DFT results

GaN, complex formed by the Ga vacancy and B replacing Ga, net spin moment: 2 μB for charge -1, 1 μB for charge -2 by DD-r2SCAN + one-dimensional multiphonon theory with HSE06 coupling (remark: from an extrapolated curve; such values missed their lab check badly, and real capture can be far faster) → direct multiphonon capture cross-section at 300 K (electron capture at charge -1) 9.7e-22 cm²
beta-Ga2O3 [C2/m], C on O's site, on the O site with 3 Ga neighbours at a mean 1.91 Å, net spin 0 μB at charge +2 and 1 μB at charge +1, in a metastable form at charge +1 by HSE06 + one-dimensional multiphonon theory (remark: one charge is never the lowest (negative U); the host also self-traps holes; the repulsion is overstated; such values missed their lab check badly, and real capture can be far faster) → direct multiphonon capture cross-section at 300 K (hole capture at charge +1) 3e-24 cm², direct multiphonon capture cross-section at 450 K (hole capture at charge +1) 9.8e-23 cm², direct multiphonon capture coefficient at 300 K (hole capture at charge +1) 1.8e-17 cm³/s, activation energy of the capture cross-section near 300 K (hole capture at charge +1) 0.22 eV
β-Si3N4, Ti replacing Si, net spin moment: 0 μB for charge 0, 1 μB for charge -1 by HISS + one-dimensional multiphonon theory with HSE06 coupling (remark: such values missed their lab check badly, and real capture can be far faster) → direct multiphonon capture cross-section at 300 K (electron capture at charge 0) 5.9e-21 cm²
monoclinic HfO2 [P21/c], As replacing O, O site surrounded by 4 Hf atoms averaging 2.20 Å away, m_tot(q = +4) = 1 μB, m_tot(q = +3) = 0 μB by r2SCAN + one-dimensional multiphonon theory with HSE06 coupling (remark: it has rearranged away from the named sites; one charge is never the lowest (negative U); the host also self-traps holes; the repulsion is overstated; depends on where the coupling is taken; such values missed their lab check badly, and real capture can be far faster) → direct multiphonon capture cross-section at 300 K (hole capture at charge +3) 1.8e-22 cm²
AlN, C replacing N, net spin moment: 0 μB for charge +3, 1 μB for charge +2 by HISS + one-dimensional multiphonon theory with HSE06 coupling (remark: one charge is never the lowest (negative U); a lower electronic state was found; the spin is unsure; the repulsion is overstated; such values missed their lab check badly, and real capture can be far faster) → direct multiphonon capture cross-section at 300 K (hole capture at charge +2) 6.3e-24 cm²
4H-SiC [P63mc], Ca on Si's site, on the quasi-cubic site of Si, net spin 1 μB at charge -1 and 0 μB at charge -2 by HISS + one-dimensional multiphonon theory with HSE06 coupling (remark: other routes probably dominate; such values missed their lab check badly, and real capture can be far faster) → direct multiphonon capture cross-section at 300 K (electron capture at charge -1) 4.6e-23 cm²
Si, complex formed by a Si vacancy and substitutional C, net spin moment: 1 μB for charge -1, 0 μB for charge -2 by r2SCAN + one-dimensional multiphonon theory with HSE06 coupling (remark: the spin is unsure; one charge would lose its carrier to a band; such values missed their lab check badly, and real capture can be far faster) → direct multiphonon capture cross-section at 300 K (electron capture at charge -1) 9e-18 cm²
InGaZnO4 [P2/m], P replacing O, no cation disorder, O site with first shell of 3 In + 1 Zn at mean distance 2.12 Å, net spin moment 1 μB in charge state +6 and 0 μB in charge state +5 by HISS + one-dimensional multiphonon theory with HSE06 coupling (remark: it has rearranged away from the named sites; one charge is never the lowest (negative U); an unsure charge correction; other routes probably dominate; such values missed their lab check badly, and real capture can be far faster) → direct multiphonon capture cross-section at 300 K (electron capture at charge +6) 6.2e-23 cm²
alpha-quartz SiO2, interstitial N, net magnetization 1 μB (q = -2), 0 μB (q = -3), metastable geometry for q = -2 by DD-r2SCAN + one-dimensional multiphonon theory with HSE06 coupling (remark: one charge is never the lowest (negative U); an unsure charge correction; one vibration describes it poorly; the repulsion is overstated; such values missed their lab check badly, and real capture can be far faster) → direct multiphonon capture cross-section at 300 K (electron capture at charge -2) 9.2e-24 cm²
corundum (Al2O3), interstitial Ir, net spin moment: 0 μB for charge +1, 1 μB for charge 0 by HSE06 + one-dimensional multiphonon theory (remark: one charge is never the lowest (negative U); from an extrapolated curve; depends on where the coupling is taken; such values missed their lab check badly, and real capture can be far faster) → direct multiphonon capture cross-section at 300 K (electron capture at charge +1) 9.3e-14 cm², direct multiphonon capture cross-section at 150 K (electron capture at charge +1) 1.5e-13 cm², direct multiphonon capture cross-section at 450 K (electron capture at charge +1) 7.1e-14 cm², direct multiphonon capture coefficient at 300 K (electron capture at charge +1) 1.8e-06 cm³/s, activation energy of the capture cross-section near 300 K (electron capture at charge +1) -0.02 eV
baddeleyite (ZrO2), Ru replacing Zr, net spin moment: 2 μB for charge +2, 3 μB for charge +1 by r2SCAN + one-dimensional multiphonon theory with HSE06 coupling (remark: the spin is unsure; a lower electronic state was found; the carrier changes its orbital on the way; the host also self-traps holes; from an extrapolated curve; such values missed their lab check badly, and real capture can be far faster) → direct multiphonon capture cross-section at 300 K (hole capture at charge +1) 1.1e-21 cm²
bixbyite In2O3 [Ia-3], Be on In's site, on the In site with 6 O neighbours at a mean 2.19 Å, net spin 1 μB at charge 0 and 0 μB at charge -1 by HSE06 + one-dimensional multiphonon theory (remark: the same atoms are lower as another defect; the carrier changes its orbital on the way; such values missed their lab check badly, and real capture can be far faster) → direct multiphonon capture cross-section at 300 K (electron capture at charge 0) 2.6e-18 cm², direct multiphonon capture cross-section at 150 K (electron capture at charge 0) 2.6e-18 cm², direct multiphonon capture cross-section at 450 K (electron capture at charge 0) 2.4e-18 cm², direct multiphonon capture coefficient at 300 K (electron capture at charge 0) 6.5e-11 cm³/s, activation energy of the capture cross-section near 300 K (electron capture at charge 0) 0.00 eV